DFT results

At the transition-state theory on optB88-vdW//r2SCAN+rVV10 level, the reaction O-H* + Hf(NMe2)4 → O-Hf(NMe2)3* + HNMe2 (Hf(NMe2)4 = tetrakis(dimethylamido)hafnium) at a full inhibitor layer of pyrrole (bound by pyrrole + OH* → C4H4N* + H2O; 3.3 per nm²), less one molecule per cell, on a-HfO2 (6.7 OH/nm²) (1.19 nm² cell, gas at 10 Pa) (remark: not checked against measurements; one patch of a glass that a learned potential made; the top may be a constrained point on the way into the layer; with estimated vibrations) shows a log10 of net reaction events per site per second at 150 °C, disregarding competing reactions of 4.1, a log10 of net reaction events per site per second at 250 °C, disregarding competing reactions of 3.7 and a log10 of net reaction events per site per second at 350 °C, disregarding competing reactions of 2.3. At the transition-state theory on rev-vdW-DF2//r2SCAN+rVV10 level, the reaction [C4H9S]* + AlHMe2 → Me* + [C4H9S]AlHMe (AlHMe2 = hydridodimethylaluminium) at a full inhibitor layer of butanethiol (bound by BuSH → C4H9S* + ½ H2; 5.6 per nm²), less one molecule per cell, on bare TiN(100) (1.78 nm² cell, gas at 10 Pa) (remark: not checked against measurements; from a constrained structure, not a true saddle; other bonds change too; the products lie above the transition state; the reference layer relaxed to a lower form; the top may be a constrained point on the way into the layer; with estimated vibrations) shows a log10 of net reaction events per site per second at 150 °C, disregarding competing reactions of -7.0, a log10 of net reaction events per site per second at 250 °C, disregarding competing reactions of -6.1 and a log10 of net reaction events per site per second at 350 °C, disregarding competing reactions of -5.5. According to transition-state theory on rev-vdW-DF2//r2SCAN+rVV10, H2 adsorbed on a full inhibitor layer of CF3COOH (bound by CF3COOH + OH* → C2O2F3* + H2O; 3.4 per nm²) on a-SiO2 (4.1 OH/nm²) (1.45 nm² cell, gas at 10 Pa) (remark: r2SCAN+rVV10 missed its lab check on layers' densities and losses; one patch of a glass that a learned potential made; the slab has a lower form) has a log10 of the equilibrium fractional coverage by the intact molecule at 250 °C, ignoring reactions of -7.3. According to rev-vdW-DF2//r2SCAN+rVV10, the reaction MoF6 → MoF5* + F* at a full inhibitor layer of aniline (bound by aniline → C6H6N* + ½ H2; 2.7 per nm²) on bare W(110) (1.48 nm² cell) (remark: not checked against measurements; from a constrained structure, not a true saddle) has an ETS relative to the separated reactants of -1.51 eV, a transition-state energy relative to the adsorbed state of 0.32 eV and a transition-state destabilization by the inhibitor (positive if raised), inhibited minus uninhibited surface at their respective best sites of 1.10 eV.